Calculated properties

r²SCAN+rVV10 run on Fm-3m ScSe(100) on Fm-3m Cu(100), fit 2 finished: work per unit area to separate the interface into two free surfaces = 1.71 J/m2, closest atomic contact across the interface = 2.50 angstrom, work function difference (ScSe minus Cu) = -1.71 eV
r²SCAN+rVV10 run on platinum monogermanide (011) with a magnesium(0001) overlayer finished: work per unit area to separate the interface into two free surfaces = 1.74 J/m2, closest atomic contact across the interface = 2.56 angstrom, work function difference (Mg minus PtGe) = -1.03 eV